Calculated properties

r²SCAN+rVV10 gives a Si2CN4(100)/Ca3BiN(110) stack a work of separation of 1.90 J/m², a shortest distance across of 1.70 Å and an interface dipole of 2.81 eV. r²SCAN+rVV10 predicts that P63/mmc Zr(10-10) on P63/mmc Hf(10-10), fit 4 has a work of separation of 4.30 J/m², a shortest distance across of 3.11 Å and a contact potential of -0.264 eV. r²SCAN+rVV10 gives a Sr(0001)/Cs2HgO2(101) stack, coincidence cell 3 (remark: this method failed a lab check: work of separation) a work of separation of 1.27 J/m². r²SCAN+rVV10 predicts that I4/mcm Ni2B(110) on Fm-3m PbS(100), fit 2 (remark: this method failed a lab check: work of separation) has a work of separation of 2.02 J/m².